Computed values

amorphous InGaO_x (In/Ga = 1/1), Ga atom (bonded to 4 O; 2.87 Å from the defect) at interstitial H (charge +1; as a hydroxyl; nearest metals Ga at 2.4 Å, In at 2.6 Å, Ga at 2.9 Å, In at 3.0 Å and In at 3.2 Å) by r2SCAN (remark: such values missed their lab check; a learned potential made the glass) -> NQCC C_Q for Ga-71 11.9 MHz, quadrupole asymmetry parameter η 0.35
InGaZnO₄ (amorphous, quench rate = 3 K/ps), Ga atom (bonded to 4 O; 2.68 Å from the defect) at an O vacancy holding two H (charge +2; as one H on metal and a hydroxyl; the missing O was bonded to 3 In and 1 Zn; nearest metals In at 2.1 Å, In at 2.1 Å, In at 2.6 Å, Zn at 2.7 Å and Ga at 3.2 Å) by HSE06 on r2SCAN geometries (remark: such values missed their lab check; a learned potential made the glass) -> NQCC C_Q for Ga-71 20.0 MHz
Ga₂O₃ with an amorphous structure, Ga atom (bonded to 5 O; 3.89 Å from the defect) at interstitial H (charge -1; as a hydroxyl; nearest metals Ga at 2.4 Å, Ga at 2.4 Å, Ga at 2.8 Å, Ga at 3.0 Å and Ga at 3.3 Å) by LAK on r2SCAN geometries (remark: such values missed their lab check; a learned potential made the glass; metals trap two of the electrons, and in HSE06 such forms are almost never as stable as charge +1; includes a lasting rearrangement of the glass) -> NQCC C_Q for Ga-71 -7.2 MHz
amorphous Ga-Zn oxide (Ga:Zn = 2:1), Ga atom (bonded to 4 O; 3.34 Å from the defect) at an O vacancy holding one H (charge -1; as H on metal; the missing O was bonded to 3 Ga; nearest metals Ga at 1.4 Å, Ga at 1.6 Å, Ga at 2.2 Å, Ga at 3.4 Å and Zn at 3.4 Å) by LAK on r2SCAN geometries (remark: such values missed their lab check; a learned potential made the glass; metals trap two of the electrons, and in HSE06 such forms are almost never as stable as charge +1) -> NQCC C_Q for Ga-71 -24.0 MHz